DFT results

We ran optPBE-vdW on MgAu₂Se₄ (magnesium gold selenide) (No. 88) and found that its theoretical band gap is 0.30 eV.

We ran HSE06 on As3 Ba4 P1 Zn2 (No. 8) and found that its ρ is 5.140 g/cm³, its average nearest-neighbor distance is 2.831 Å, its length of lattice vector a is 15.01 Å, its b lattice parameter is 6.541 Å, its unit-cell edge length c is 6.895 Å and its conventional unit-cell parameter β is 116.7 °.

When Zr₂As (zirconium arsenide) (No. 139) (pressure: 16 GPa) is calculated with HSE06 (remark: without LO-TO splitting), the highest-frequency Γ mode without LO–TO splitting is 303 cm⁻¹.

When ordered Sn₀.₁₂₅Si₀.₈₇₅ (No. 121) is calculated with HSE03, the theoretical minimum direct energy gap is 1.032 eV.

When double perovskite strontium aluminum tantalate (under uniaxial strain of -1.2% in the [001] direction) is calculated with LDA (remark: without LO-TO splitting), the highest-frequency Γ mode without LO–TO splitting is 891 cm⁻¹.

When AuCuGa₂Se₄ (gold copper gallium selenide) (No. 82) is calculated with r2SCAN, the lowest zone-center optical phonon frequency (negative if imaginary) is 17.49 cm⁻¹.

We ran r2SCAN on La2 Sb1 Te1 (No. 160) and found that its mean atomic volume is 35.2 Å^3/atom.

When K1 Li2 Rb1 Te4 Zr1 (No. 3) is calculated with PBEsol, the mean atomic volume is 33.9 Å^3/atom.

When TaTiVSi₆ (tantalum titanium vanadium silicide) (No. 42) is calculated with vdW-DF, the average DOS within approximately ±0.2 eV of the Fermi level is 0.476 states/eV per atom.

We ran HISS on LuScV₂O₈ (lutetium scandium vanadium oxide) (No. 119) and found that its bulk modulus B is 162 GPa.

We ran HSE06 on FeCd2Ag (P4/mmm) (+2% biaxial strain in the (001) plane) (remark: doubtful) and found that its strain-induced change in total energy is 2.493 meV atom⁻¹ and its mean in-plane stress σ∥ (positive = tensile) is 1.187 GPa.

When Al2SbAs (P-4m2) is calculated with PET-OMat-S+D3(BJ) (machine-learned potential), the mean atomic volume is 25.8 Å^3/atom.

We ran PET-OMAD-S (machine-learned potential) on SnP2 (Pa-3) and found that its E_f is -0.04 eV/atom.

We ran HSEsol+SOC on MgCuAl intermetallic (No. 189) and found that its average DOS within approximately ±0.2 eV of the Fermi level is 0.288 states/eV per atom.

We ran r2SCAN on Nb8AsP7 (Cmm2) (at 12 GPa) and found that its theoretical band gap is 0.00 eV.

When Pb3 S1 Se1 Te1 (No. 156) is calculated with r2SCAN, the hole effective mass mh* harmonically averaged over directions is 0.603 m_e.

We ran OFR2 on ScCu₄In intermetallic (No. 216) and found that its theoretical band gap is 0.00 eV.

When Mo₃Co intermetallic (No. 223) (lattice parameters set to Mo₃Al values) is calculated with LDA, the total magnetic moment per atom is 0.35 μ_B/atom.

When Be1 Cu2 S1 Se3 Sn1 (No. 1) is calculated with PBEsol, the E_f is -0.43 eV/atom.

When C3 I1 N1 (No. 11) (pressure: 6 GPa) is calculated with r2SCAN+D3(BJ) (remark: without LO-TO splitting), the highest-frequency Γ mode without LO–TO splitting is 2301 cm⁻¹.

We ran HSE06 on ordered GaP₀.₂₅Sb₀.₇₅ (No. 8) (biaxially strained by -2.4% in the (001) plane, cell otherwise fixed) and found that its strain-induced change in total energy is 14.40 meV atom⁻¹ and its mean in-plane stress σ∥ (positive = tensile) is -3.809 GPa.

When Sc3Ge (Pm-3m) is calculated with LDA, the E_f is -0.49 eV/atom.

When FeGeO3 (Pmma) (on the lattice of CuGeO3) is calculated with r2SCAN+rVV10 (remark: without LO-TO splitting), the highest-frequency Γ mode without LO–TO splitting is 794 cm⁻¹.

We ran HSE12s on InMnSn intermetallic (No. 129) and found that its theoretical band gap is 0.00 eV.